Relaxed structures from a DFT study of perovskite SrZrO3 with 2 Y for Sr and 1 Sr vacancy in 8 formula units; lowest arrangement found, stress-free

They can include metastable forms, forms that only their symmetry keeps from distorting, and reference structures, such as a clean host or a free molecule. Many lattices were held, and may come from another functional. Learned potentials proposed many of the starting structures, and made any amorphous part.

A crystal, started in the perovskite structure (Sr5Y2Zr8O24), loosely relaxed in PBEsol with the lattice free:
{"group": "Pm", "cell": {"a": 8.107, "b": 8.069, "c": 8.127, "beta": 91.0}, "sites": [["O", "1a", 0.2332, 0, 0.7045], ["O", "1a", 0.2945, 0, 0.2789], ["O", "1a", 0.7282, 0, 0.1798], ["O", "1a", 0.8267, 0, 0.8031], ["O", "1b", 0.1743, 0.5, 0.1952], ["O", "1b", 0.2686, 0.5, 0.8322], ["O", "1b", 0.7218, 0.5, 0.739], ["O", "1b", 0.7885, 0.5, 0.2874], ["O", "2c", 0.0034, 0.3118, 0.7262], ["O", "2c", 0.1907, 0.1915, 0.9968], ["O", "2c", 0.2575, 0.2821, 0.4977], ["O", "2c", 0.4967, 0.2741, 0.1912], ["O", "2c", 0.5047, 0.2126, 0.7901], ["O", "2c", 0.7339, 0.1902, 0.5008], ["O", "2c", 0.8079, 0.2983, 0.002], ["O", "2c", 0.9971, 0.19, 0.2695], ["Sr", "1a", 0.4711, 0, 0.0151], ["Sr", "1a", 0.484, 0, 0.5173], ["Sr", "1a", 0.9965, 0, 0.5063], ["Sr", "1b", 0.0174, 0.5, 0.4876], ["Sr", "1b", 0.5328, 0.5, 0.9839], ["Y", "1a", 0.9814, 0, 0.0422], ["Y", "1b", 0.0035, 0.5, 0.9592], ["Zr", "2c", 0.2487, 0.2545, 0.2471], ["Zr", "2c", 0.2526, 0.2528, 0.7505], ["Zr", "2c", 0.7449, 0.2528, 0.2539], ["Zr", "2c", 0.7534, 0.2494, 0.7479]]}

A crystal, started in the perovskite structure (Sr5Y2Zr8O24), loosely relaxed in PBEsol with the lattice free:
{"group": "Pm", "cell": {"a": 8.084, "b": 8.12, "c": 8.093, "beta": 91.09}, "sites": [["O", "1a", 0.18, 0, 0.2], ["O", "1a", 0.2815, 0, 0.8274], ["O", "1a", 0.6979, 0, 0.7272], ["O", "1a", 0.774, 0, 0.307], ["O", "1b", 0.2694, 0.5, 0.7219], ["O", "1b", 0.3068, 0.5, 0.2571], ["O", "1b", 0.7095, 0.5, 0.1991], ["O", "1b", 0.7669, 0.5, 0.8029], ["O", "2c", 0.0006, 0.183, 0.7287], ["O", "2c", 0.1912, 0.287, 0.9942], ["O", "2c", 0.2859, 0.2046, 0.4965], ["O", "2c", 0.4955, 0.1905, 0.1869], ["O", "2c", 0.503, 0.2541, 0.8108], ["O", "2c", 0.6873, 0.2755, 0.4999], ["O", "2c", 0.7939, 0.182, 0.0002], ["O", "2c", 0.9965, 0.2823, 0.2785], ["Sr", "1a", 0.0227, 0, 0.4776], ["Sr", "1a", 0.5173, 0, 0.4764], ["Sr", "1b", 0.4804, 0.5, 0.9958], ["Sr", "1b", 0.4846, 0.5, 0.5023], ["Sr", "1b", 0.9814, 0.5, 0.0334], ["Y", "1a", 0.0162, 0, 0.9647], ["Y", "1a", 0.5386, 0, 0.9696], ["Zr", "2c", 0.2464, 0.2492, 0.2407], ["Zr", "2c", 0.2514, 0.2498, 0.7474], ["Zr", "2c", 0.7512, 0.2494, 0.2519], ["Zr", "2c", 0.755, 0.2519, 0.7431]]}

A crystal, started in the perovskite structure (Sr5Y2Zr8O24), loosely relaxed in PBEsol with the lattice free:
{"group": "Pmm2", "cell": {"a": 8.111, "b": 8.133, "c": 8.092}, "sites": [["O", "2e", 0.2329, 0, 0.3048], ["O", "2e", 0.2915, 0, 0.7239], ["O", "2f", 0.2518, 0.5, 0.8173], ["O", "2f", 0.3136, 0.5, 0.1983], ["O", "2g", 0, 0.261, 0.7288], ["O", "2g", 0, 0.3168, 0.2717], ["O", "2h", 0.5, 0.2176, 0.234], ["O", "2h", 0.5, 0.2733, 0.822], ["O", "4i", 0.2143, 0.2056, 0.0025], ["O", "4i", 0.2988, 0.3139, 0.5007], ["Sr", "1a", 0, 0, 0.9419], ["Sr", "1b", 0, 0.5, 0.0021], ["Sr", "1b", 0, 0.5, 0.5114], ["Sr", "1c", 0.5, 0, 0.4736], ["Sr", "1c", 0.5, 0, 0.9868], ["Y", "1d", 0.5, 0.5, 0.4155], ["Y", "1d", 0.5, 0.5, 0.9792], ["Zr", "4i", 0.241, 0.2411, 0.2469], ["Zr", "4i", 0.2551, 0.2529, 0.7435]]}

A crystal, started in the perovskite structure (Sr5Y2Zr8O24), loosely relaxed in PBEsol with the lattice free:
{"group": "Pm", "cell": {"a": 8.092, "b": 8.108, "c": 8.093, "beta": 91.27}, "sites": [["O", "1a", 0.2006, 0, 0.1804], ["O", "1a", 0.3156, 0, 0.7653], ["O", "1a", 0.7062, 0, 0.6804], ["O", "1a", 0.8213, 0, 0.2614], ["O", "1b", 0.1964, 0.5, 0.7139], ["O", "1b", 0.2727, 0.5, 0.3027], ["O", "1b", 0.7121, 0.5, 0.2401], ["O", "1b", 0.7951, 0.5, 0.7705], ["O", "2c", 0.002, 0.2889, 0.2021], ["O", "2c", 0.0046, 0.1887, 0.7988], ["O", "2c", 0.223, 0.1934, 0.4959], ["O", "2c", 0.2966, 0.2782, 0.9979], ["O", "2c", 0.5021, 0.2696, 0.683], ["O", "2c", 0.5033, 0.1847, 0.2998], ["O", "2c", 0.7332, 0.186, 0.9946], ["O", "2c", 0.8048, 0.275, 0.4965], ["Sr", "1a", 0.4848, 0, 0.0195], ["Sr", "1a", 0.9854, 0, 0.5203], ["Sr", "1b", 0.005, 0.5, 0.4713], ["Sr", "1b", 0.0225, 0.5, 0.9837], ["Sr", "1b", 0.5187, 0.5, 0.4859], ["Y", "1a", 0.4656, 0, 0.527], ["Y", "1a", 0.9665, 0, 0.0168], ["Zr", "2c", 0.2517, 0.2497, 0.245], ["Zr", "2c", 0.2552, 0.2529, 0.7537], ["Zr", "2c", 0.7476, 0.2506, 0.7474], ["Zr", "2c", 0.7477, 0.2497, 0.2467]]}

A crystal, started in the perovskite structure (Sr5Y2Zr8O24), loosely relaxed in PBEsol with the lattice free:
{"group": "Pm", "cell": {"a": 8.083, "b": 8.046, "c": 8.164, "beta": 91.33}, "sites": [["O", "1a", 0.1795, 0, 0.7224], ["O", "1a", 0.2684, 0, 0.2817], ["O", "1a", 0.6709, 0, 0.1951], ["O", "1a", 0.7691, 0, 0.8146], ["O", "1b", 0.1961, 0.5, 0.1588], ["O", "1b", 0.3036, 0.5, 0.7713], ["O", "1b", 0.6976, 0.5, 0.7155], ["O", "1b", 0.797, 0.5, 0.2556], ["O", "2c", 0.2353, 0.2687, 0.4978], ["O", "2c", 0.3049, 0.1918, 0.9979], ["O", "2c", 0.4941, 0.3081, 0.2805], ["O", "2c", 0.4983, 0.1923, 0.7355], ["O", "2c", 0.7194, 0.2974, 0.9998], ["O", "2c", 0.7683, 0.1911, 0.5005], ["O", "2c", 0.9928, 0.2092, 0.2116], ["O", "2c", 0.9988, 0.2978, 0.8242], ["Sr", "1a", 0.0166, 0, 0.4674], ["Sr", "1a", 0.0186, 0, 0.9893], ["Sr", "1a", 0.4991, 0, 0.4913], ["Sr", "1b", 0.4705, 0.5, 0.5137], ["Sr", "1b", 0.4899, 0.5, 0.0116], ["Y", "1a", 0.5122, 0, 0.9569], ["Y", "1b", 0.9487, 0.5, 0.0221], ["Zr", "2c", 0.2397, 0.2535, 0.7485], ["Zr", "2c", 0.2452, 0.2535, 0.2423], ["Zr", "2c", 0.7416, 0.2505, 0.253], ["Zr", "2c", 0.7537, 0.253, 0.7448]]}

A crystal, started in the perovskite structure (Sr5Y2Zr8O24), relaxed in PBEsol with the lattice free:
{"group": "Pm", "cell": {"a": 8.056, "b": 8.11, "c": 8.131, "beta": 91.19}, "sites": [["O", "1a", 0.2236, 0, 0.1828], ["O", "1a", 0.3022, 0, 0.7836], ["O", "1a", 0.7116, 0, 0.7329], ["O", "1a", 0.7828, 0, 0.2461], ["O", "1b", 0.1854, 0.5, 0.73], ["O", "1b", 0.2726, 0.5, 0.2948], ["O", "1b", 0.6726, 0.5, 0.2116], ["O", "1b", 0.791, 0.5, 0.8231], ["O", "2c", 0.0044, 0.2348, 0.8235], ["O", "2c", 0.2269, 0.2281, 0.5009], ["O", "2c", 0.2989, 0.32, 0.0013], ["O", "2c", 0.4982, 0.2033, 0.2905], ["O", "2c", 0.5024, 0.3123, 0.7287], ["O", "2c", 0.6923, 0.2343, 0.9995], ["O", "2c", 0.7767, 0.3048, 0.5018], ["O", "2c", 0.9969, 0.3078, 0.1927], ["Sr", "1a", 0.4802, 0, 0.5121], ["Sr", "1a", 0.5009, 0, 0.0226], ["Sr", "1a", 0.9759, 0, 0.0123], ["Sr", "1b", 0.0191, 0.5, 0.4746], ["Sr", "1b", 0.5123, 0.5, 0.4845], ["Y", "1b", 0.0403, 0.5, 0.9754], ["Y", "1b", 0.5299, 0.5, 0.9665], ["Zr", "2c", 0.2503, 0.2494, 0.2474], ["Zr", "2c", 0.2504, 0.2484, 0.7481], ["Zr", "2c", 0.7493, 0.2517, 0.2494], ["Zr", "2c", 0.7583, 0.2499, 0.748]]}

A crystal, started in the perovskite structure (Sr5Y2Zr8O24), relaxed in r2SCAN+rVV10 with the lattice free:
{"group": "Pm", "cell": {"a": 8.076, "b": 8.13, "c": 8.152, "beta": 91.1}, "sites": [["O", "1a", 0.2235, 0, 0.1831], ["O", "1a", 0.3015, 0, 0.7838], ["O", "1a", 0.7123, 0, 0.7324], ["O", "1a", 0.7833, 0, 0.2496], ["O", "1b", 0.1874, 0.5, 0.73], ["O", "1b", 0.2727, 0.5, 0.294], ["O", "1b", 0.6738, 0.5, 0.2114], ["O", "1b", 0.7902, 0.5, 0.8225], ["O", "2c", 0.0044, 0.235, 0.8227], ["O", "2c", 0.2255, 0.2275, 0.5006], ["O", "2c", 0.2989, 0.3185, 0.0012], ["O", "2c", 0.4981, 0.2044, 0.2904], ["O", "2c", 0.5024, 0.3105, 0.7283], ["O", "2c", 0.6941, 0.2327, 0.9998], ["O", "2c", 0.7769, 0.3046, 0.5019], ["O", "2c", 0.9968, 0.3077, 0.1926], ["Sr", "1a", 0.4822, 0, 0.5118], ["Sr", "1a", 0.5, 0, 0.0217], ["Sr", "1a", 0.9751, 0, 0.012], ["Sr", "1b", 0.0188, 0.5, 0.4753], ["Sr", "1b", 0.5116, 0.5, 0.4846], ["Y", "1b", 0.0394, 0.5, 0.976], ["Y", "1b", 0.5285, 0.5, 0.9674], ["Zr", "2c", 0.25, 0.2491, 0.2478], ["Zr", "2c", 0.25, 0.2478, 0.7475], ["Zr", "2c", 0.7495, 0.2513, 0.2499], ["Zr", "2c", 0.7584, 0.2496, 0.7478]]}

A crystal, started in the perovskite structure (Sr5Y2Zr8O24), relaxed in LDA with the lattice free:
{"group": "Pm", "cell": {"a": 7.988, "b": 8.046, "c": 8.069, "beta": 91.24}, "sites": [["O", "1a", 0.2232, 0, 0.1796], ["O", "1a", 0.304, 0, 0.7837], ["O", "1a", 0.7105, 0, 0.734], ["O", "1a", 0.7829, 0, 0.2453], ["O", "1b", 0.1846, 0.5, 0.729], ["O", "1b", 0.2729, 0.5, 0.2944], ["O", "1b", 0.6711, 0.5, 0.2123], ["O", "1b", 0.7916, 0.5, 0.8243], ["O", "2c", 0.0047, 0.2349, 0.8255], ["O", "2c", 0.2265, 0.2278, 0.5003], ["O", "2c", 0.2996, 0.321, 0.0009], ["O", "2c", 0.4984, 0.2018, 0.2914], ["O", "2c", 0.5025, 0.3133, 0.7279], ["O", "2c", 0.691, 0.235, 0.9995], ["O", "2c", 0.7772, 0.3067, 0.5019], ["O", "2c", 0.9968, 0.3086, 0.1921], ["Sr", "1a", 0.4795, 0, 0.5134], ["Sr", "1a", 0.5013, 0, 0.0233], ["Sr", "1a", 0.9741, 0, 0.0122], ["Sr", "1b", 0.0202, 0.5, 0.4735], ["Sr", "1b", 0.5121, 0.5, 0.4842], ["Y", "1b", 0.0411, 0.5, 0.9757], ["Y", "1b", 0.5302, 0.5, 0.9662], ["Zr", "2c", 0.2503, 0.2489, 0.2468], ["Zr", "2c", 0.2506, 0.2483, 0.7483], ["Zr", "2c", 0.7494, 0.2521, 0.2499], ["Zr", "2c", 0.7585, 0.2503, 0.7481]]}
